With ωB97M-V//ωB97X-D3(BJ), we obtain for the gas-phase dissociative ionization e⁻ + InEtCl → InCl + C2H5⁺ + 2 e⁻ (remark: not checked against measurements) a thermochemical threshold energy at 0 K of 8.44 eV. With CCSD(T)//ωB97X-D3(BJ), we obtain for the gas-phase ion-pair formation e⁻ + La(SiH3)Cl2 → LaCl2⁺ + SiH3⁻ + e⁻ (remark: not checked against measurements) a thermochemical threshold energy at 0 K of 6.93 eV. Calculations on the Zn(NH2) + H⁻ channel of DEA to gaseous ZnH(NH2) with CCSD(T)//ωB97X-D3(BJ) (remark: not checked against measurements) yield a thermochemical threshold energy at 0 K of 2.80 eV. With PBE0-D3(BJ)//ωB97X-D3(BJ), we obtain for the gas-phase ion-pair formation e⁻ + SiMe3(nBu) → SiMe3⁻ + nBu⁺ (rearranged) + e⁻ (remark: not checked against measurements) a thermochemical threshold energy at 0 K of 9.95 eV.